Computed values

According to r2SCAN with spin–orbit coupling, Hf2Al (space group I4/mcm) (r2SCAN structure) has a ballistic conductance per unit area across the (001) plane of 0.681 ×10¹⁵ S/m², a ballistic conductance per unit area across the (100) plane of 0.439 ×10¹⁵ S/m², a ballistic conductance per unit area across the (110) plane of 0.434 ×10¹⁵ S/m², a ballistic conductance per unit area across the (101) plane of 0.630 ×10¹⁵ S/m² and a ballistic conductance per unit area across the (111) plane of 0.590 ×10¹⁵ S/m².
According to PBE0-D3(BJ)/SMD//B3LYP-D4, NH4⁺-assisted cleavage by F⁻ of the Si–Ge bond in a SiH2(GeH3)-GeH3 cluster representing SiGe in water (3 further explicit waters, etchant at 1 mol/L, its parts already together, direct path with no adduct) (remark: this method missed its lab check; no saddle was found, so a constrained structure stands in for it) has a ΔG‡ of the first step (concerted Si–F formation and Si–Ge cleavage) measured from the separated reactants at 25 °C of 106.5 kJ mol⁻¹ and a ΔG‡(TS2) with respect to the separated reactants for Si–O bond formation at 25 °C of 88.7 kJ mol⁻¹.
According to transition-state theory on rev-vdW-DF2//r2SCAN+rVV10, phenylphosphonic acid adsorbed on clean tungsten (110) surface (1.13 nm² cell) (remark: this method missed its lab check on desorption) has an Arrhenius activation energy of molecular desorption at 250 °C of 3.94 eV, a common logarithm of k_des in s⁻¹ for the molecularly adsorbed species leaving intact at 150 °C of -26.6, a common logarithm of k_des in s⁻¹ for the molecularly adsorbed species leaving intact at 250 °C of -17.6, a common logarithm of k_des in s⁻¹ for the molecularly adsorbed species leaving intact at 350 °C of -11.5 and a common logarithm of k_des in s⁻¹ for the molecularly adsorbed species leaving intact at 450 °C of -7.1.
According to DFT-r2SCAN, an interstitial H2 molecule in amorphous In-Ga-Zn oxide (In:Ga:Zn = 4:1:1) (Fermi level at the conduction band minimum, against H2 gas) (remark: a learned potential made the glass; not checked against measurements) has a σ(E_form) over void-adjacent sites (intact H2, q = 0) of 0.16 eV.
According to r2SCAN-D4//ωB97X-D3(BJ), the gas-phase MoBr4 + Si2H6 silylation product complex before separation into Mo(SiH3)Br3 and SiH3Br (triplet) (remark: not checked against measurements) has a ΔH_298 with respect to the isolated reactants of 3.6 kJ mol⁻¹.
According to LAK on r2SCAN geometries, an O atom (bonded to 3 In and 1 Zn; 3.64 Å from the defect) at interstitial H (charge +1; as a hydroxyl; nearest metals Zn at 2.4 Å, Zn at 2.6 Å, In at 2.7 Å, In at 2.9 Å and Zn at 3.0 Å) in a-In–Ga–Zn–O with cation ratio In:Ga:Zn = 5:1:6 (remark: such values missed their lab check; a learned potential made the glass) has a C_Q (e²qQ/h) of ¹⁷O of -1.78 MHz.
At the rev-vdW-DF2 on r2SCAN+rVV10 geometries level, one He atom in amorphous SiO2 of low density (at one cell's bottleneck, in a ring of 9 Si and 9 O atoms, centred 2.69 Å from the nearest atom of the undisturbed glass, closest contact He to O 2.71 Å) (remark: not checked against measurements; the glass is a bond-switching model) shows an E_a for permeation (highest transition state on the easiest route through the glass vs. the free gas) of 0.00 eV and a bottleneck energy of the easiest diffusion path through the glass, relative to the most stable site of 0.05 eV.
At the rev-vdW-DF2 level, CH2C_ads → CH2_ads + C_ads on TiSi2(021) (C49 phase, Si surface termination, Miller indices for a < c < b) (remark: this method missed its lab check) shows an E_a from the adsorbed reactant of 1.00 eV.
At the DD-PBE0 on HSE06 geometries level, an oxygen divacancy (v(O)–v(O)) in m-hafnium oxide (charge -3, spin 1/2, on the O site with 4 Hf at a mean 2.20 Å and the O site with 4 Hf at a mean 2.20 Å, about Ci symmetry, nucleus: O with 3 Hf at 2.03 to 2.12 Å, 5.14 Å from the atom with the most spin, mean of 2 alike) shows a ¹⁷O isotropic hyperfine coupling constant of -2.69 MHz, an anisotropic ¹⁷O hyperfine coupling constant b (A∥ = a + 2b) of -0.61 MHz, a ¹⁷O nuclear quadrupole coupling e²Qq/h of -0.95 MHz and a net unpaired spin inside the atomic Voronoi polyhedron of 0.005 electrons.
According to DFT-r2SCAN, Ga-doped wurtzite Al0.75Sc0.25N with Ga on 16.7% of cation sites ((0001) film at +3% biaxial strain, one quasi-random Al28Sc12Ga8N48 cell, single domain) (remark: not checked against measurements) has a piezoelectric constant e33 of 2.80 C/m2, a piezoelectric constant e31 of -0.51 C/m2, a piezoelectric constant e15 of -0.08 C/m2 and a thin-film piezoelectric stress constant e31,f (clamped) of -2.17 C/m2.
According to harmonic transition-state theory on optB88-vdW//rev-vdW-DF2, TiNF3* dissociation to TiNF2* + F* on the TiN(100) surface exposing both N and Ti (remark: the same calculation in rev-vdW-DF2 missed its lab check on barriers) has a log10 of the rate constant of the forward reaction in s⁻¹ at 200 °C of -1.8, a log10 of the rate constant of the forward reaction in s⁻¹ at 300 °C of 0.8, a log10 of the rate constant of the forward reaction in s⁻¹ at 400 °C of 2.7 and a log10 k_b (s⁻¹ per site, unit coverages) at 300 °C of 5.5.
According to HSE06 on r2SCAN geometries, a Zn atom (bonded to 3 O at 1.85 to 1.99 Å) in a-In–Ga–Zn–O with cation ratio In:Ga:Zn = 1:1:2 (defect-free, quenched sample 2) (remark: such values missed their lab check; a learned potential made the glass) has a ⁶⁷Zn quadrupolar coupling constant C_Q of 53.5 MHz.
According to PBE0-D3(BJ)//ωB97X-D3(BJ), the gas-phase dissociation iPr-fmd → (CH3)2CHNCHNC(CH3)2 + H (parent molecule: the neutral radical of the N,N'-diisopropylformamidinato ligand) (remark: not checked against measurements) has a bond cleavage energy at 0 K of 1.48 eV.
According to DFT-r2SCAN, a Ga atom (bonded to 4 O; 3.93 Å from the defect) at interstitial H (charge -1; as H on metal; nearest metals In at 1.8 Å, Zn at 2.2 Å, Zn at 2.9 Å, Zn at 2.9 Å and Ga at 3.1 Å) in amorphous In-Ga-Zn oxide (In:Ga:Zn = 1:3:2) (remark: such values missed their lab check; a learned potential made the glass; usually not the lowest form at this charge; includes a lasting rearrangement of the glass) has a C_Q (e²qQ/h) of ⁷¹Ga of 10.0 MHz and an asymmetry parameter of the nuclear quadrupole interaction of 0.85.
At the ωB97M-V/C-PCM//B3LYP-D4 level, the wet-etch step in which HCl in water breaks the Ge-O bond of the GeO2 cluster model GeCl2(OH)-OGeH3 (3 further explicit waters, etchant at 1 mol/L, its parts already together, associative path) (remark: this method missed its lab check) shows a Gibbs energy of activation at 25 °C taken as the largest increase from the reactants or any preceding minimum of 34.0 kJ mol⁻¹ and a log10 of the per-bond transition state theory rate in s⁻¹ at 25 °C with 1 M preformed etchant complex of 6.8.
According to r2SCAN with semicore states, an In atom (bonded to 6 O at 2.05 to 2.28 Å) in amorphous InGaZnO4 (defect-free, quenched sample 6) (remark: such values missed their lab check, which had only other elements; a learned potential made the glass) has a ¹¹⁵In NQCC (C_Q) of 219 MHz.
At the PBE0-D3(BJ)//ωB97X-D3(BJ) level, gaseous MePO3H2 (name: methylphosphonic acid) (remark: not checked against measurements) shows an AIE of 10.00 eV.
According to DFT-PBEsol, tetragonal (P42/nmc) Hf0.5Zr0.5O2 with Sn on 6.25% of the cation sites (stress-free, one quasi-random Hf15Zr15Sn2O64 cell) (remark: not checked against measurements) has a one third of the trace of the optical dielectric tensor of 5.36.
At the optB88-vdW//rev-vdW-DF2 level, the reaction WCl6(g) + 5 SiH4(g) → WSi2(s) + 3 SiCl2(g) + 10 H2(g) (remark: this method missed its lab check, putting depositions too far uphill) shows an electronic reaction energy ΔE_r of 0.00 eV, a Gibbs free energy of reaction at 200 °C and 1 bar partial pressure of each gas of -4.60 eV, a Gibbs free energy of reaction at 300 °C and 1 bar partial pressure of each gas of -5.47 eV and a Gibbs free energy of reaction at 400 °C and 1 bar partial pressure of each gas of -6.35 eV.
At the rev-vdW-DF2 level, Ni substituting for one Si atom at a depth of 0.6 Å in Co/Si-terminated CoSi(100) (remark: this method missed its lab check on pure metals; the clean slab may be magnetic) shows an energy change on replacing one Si with Ni (solid Si and ferromagnetic solid Ni reservoirs) of 1.52 eV.
At the r2SCAN+rVV10//rev-vdW-DF2 level, the reaction CH3C(C)O* → CH3CC* + O* on Al-terminated RuAl(100) (remark: the same calculation in rev-vdW-DF2 missed its lab check) shows an E_a from the adsorbed reactant of 1.63 eV.
According to HSE06 band edges on the r2SCAN+rVV10 line-up, a short-circuited Mo(110)/Hf0.5Zr0.5O2(001)/Mo(110) capacitor with a polar Pca2_1 film (8 cation planes thick, ordered alloy, bcc Mo strained to fit the film, abrupt single-domain model, polarization counted from cubic fluorite, with 1/6 O removed for each outermost cation at its top interface, polarized away from the top interface) (remark: this method missed its lab check) has an E_C − E_F at the interface that the polarisation points away from of 2.11 eV, an electron injection barrier at the electrode to which the polarization points of 1.85 eV, a p-type SBH (polarization away from the interface) of 3.66 eV and a p-type SBH (polarization into the interface) of 3.92 eV.
According to PBEsol on r2SCAN+rVV10 geometries, rutile TiO2 with 1 Zr for Ti in 8 formula units ((101) film clamped to the lattice of IrO2, space group P-1, the ideal rutile cell's axes) (remark: this method missed its lab check; for one orientation of the dopants) has a high-frequency dielectric constant along a of 7.16, a relative permittivity at optical frequencies for E ∥ b of 6.88 and a high-frequency dielectric constant along c of 8.17.
According to rev-vdW-DF2//r2SCAN+rVV10, the reaction [C4H9S]* + MoCl5 → Cl* + [C4H9S]MoCl4 at a full inhibitor layer of butanethiol (bound by BuSH + OH* → C4H9S* + H2O; 2.7 per nm²), less one molecule per cell, on amorphous TiO2 surface with an OH density of 4.1 nm⁻² (1.46 nm² cell) (remark: not checked against measurements; in the adsorbed product the ligand only bridges to the surface; one patch of a glass that a learned potential made) has a final-state energy with products adsorbed, relative to reactants at infinite separation of -1.23 eV.